Computed values

Calculations on trigonal ZnH2CdO2Cl2 (P3m1) with MACE-MPA-0+D3(BJ) (machine-learned potential) yield a lowest optical phonon at the zone centre (negative if imaginary) of 32.28 cm⁻¹. Calculations on tetragonal KNaZnTe2 (I-4m2) with evGW0@r2SCAN yield a calculated band gap of 2.2 eV. With PET-OMat-S (machine-learned potential), we obtain for rhombohedral Nb2W3Al (R-3m) a lowest optical phonon at the zone centre (negative if imaginary) of 99.11 cm⁻¹. Calculations on tetragonal Rb2TeBr5Cl (I4) with SevenNet-l3i5 (machine-learned potential) yield a volume of 38 Å³ per atom. Calculations on rhombohedral BaCa (R-3m) with HSE yield a density of states within about 0.2 eV of the Fermi level of 1.138 states/eV per atom and a mean Fermi velocity of 2.899 10⁵ m/s. With PET-OMat-S (machine-learned potential), we obtain for Co6SiGe (Fm-3m) an energy of formation of -0.1 eV per atom. With PET-OMat-S (machine-learned potential), we obtain for tetragonal CaY2Ru (P4/mmm) an energy of formation of -0.2 eV per atom. With r²SCAN, we obtain for YGaAl2N4 (Pmm2) (+2.4% uniaxial strain along [010]) an energy relative to the unstrained cell of 2.795 meV/atom and a uniaxial stress, positive in tension of 2.901 GPa. Calculations on tetragonal TaRhNiAu (I-4m2) with MACE-MPA-0 (machine-learned potential) yield an elastic constant C44 of 138.1 GPa, a Poisson's ratio (Hill average) of 0.327, a longitudinal speed of sound in a polycrystal of 5.056 km/s, a transverse speed of sound in a polycrystal of 2.564 km/s and an elastic Debye temperature of 347.3 K. Calculations on tetragonal Ba2SrNa (P4mm) (on the lattice of Ba2SrCa) with r²SCAN yield a mean distance to the nearest neighbour of 4.154 Å and a mean distance from the Na site to its 14 nearest neighbours of 4.443 Å. Calculations on rhombohedral aluminium carbide (-1.5% biaxial strain in the (11-20) plane) with GGA-PBEsol yield a calculated smallest direct gap of 1.892 eV. With HSE, we obtain for tetragonal CsKAl2Pb2 (P4mm) a volume of 35 Å³ per atom.